Q: What does r2SCAN+rVV10 give for a-S$_{65}$Te$_{27}$Ge$_8$ (remark: a learned potential made the glass; this method failed its lab check; its conductivities tend to be low)?
A: The κ$_{AF}$ at room temperature is 0.139 W/m·K and the thermal diffusivity α at room temperature is 0.109 mm²/s.

Task: estimate the r2SCAN+rVV10 result for a-Si$_{0.19}$C$_{0.7}$H$_{0.11}$ (density 2.460 g/cm³) (remark: a learned potential made the glass; this method failed its lab check; its conductivities tend to be low).
Answer: κ$_{AF}$ at room temperature 1.17 W/m·K and thermal diffusivity α at room temperature 0.610 mm²/s

Task: estimate the r2SCAN+rVV10 result for a-Se$_{72}$Ge$_{15}$In$_{13}$ (remark: a learned potential made the glass; this method failed its lab check; its conductivities tend to be low).
Answer: κ$_{AF}$ at room temperature 0.144 W/m·K and thermal diffusivity α at room temperature 0.109 mm²/s

Q: What does r2SCAN+rVV10 give for amorphous Si71P18Ge11 oxide (remark: a learned potential made the glass; this method failed its lab check; its conductivities tend to be low)?
A: The κ$_{AF}$ at room temperature is 0.769 W/m·K and the thermal diffusivity α at room temperature is 0.458 mm²/s.

Q: What does r2SCAN+rVV10 give for a-TiO$_2$-Al$_2$O$_3$ (25 mol% Al$_2$O$_3$, balance TiO$_2$) (remark: a learned potential made the glass; this method failed its lab check; its conductivities tend to be low)?
A: The κ$_{AF}$ at room temperature is 1.27 W/m·K and the thermal diffusivity α at room temperature is 0.493 mm²/s.

Q: What does r2SCAN+rVV10 give for a-Se$_{41}$As$_{30}$Ge$_{29}$ (remark: a learned potential made the glass; this method failed its lab check; its conductivities tend to be low)?
A: The κ$_{AF}$ at room temperature is 0.171 W/m·K and the thermal diffusivity α at room temperature is 0.120 mm²/s.

Task: estimate the r2SCAN+rVV10 result for a-TiO$_2$-PbO (41 mol% PbO, balance TiO$_2$) (remark: a learned potential made the glass; this method failed its lab check; its conductivities tend to be low).
Answer: κ$_{AF}$ at room temperature 0.665 W/m·K and thermal diffusivity α at room temperature 0.298 mm²/s

Task: estimate the r2SCAN+rVV10 result for amorphous Si65P15Ca10Y10 oxide (remark: a learned potential made the glass; this method failed its lab check; its conductivities tend to be low).
Answer: κ$_{AF}$ at room temperature 0.750 W/m·K and thermal diffusivity α at room temperature 0.418 mm²/s